Computed values

compound  symmetry  method  result
Ag4LiI5  R-3m  PBEsol  calculated smallest valence-to-conduction band gap at the same k-point 0.963 eV
ordered In0.75Al0.25N  R3m, No. 160  GW (G0W0 from r2SCAN)  calculated smallest valence-to-conduction band gap at the same k-point 0.715 eV
AuRbSeTe2  C2/c, No. 15  PBEsol  calculated smallest valence-to-conduction band gap at the same k-point 0.690 eV
Tl2MgSiSe4  I-42m, No. 121  HSE06  calculated smallest valence-to-conduction band gap at the same k-point 1.278 eV; hole effective mass (harmonic mean over directions) 0.581 m₀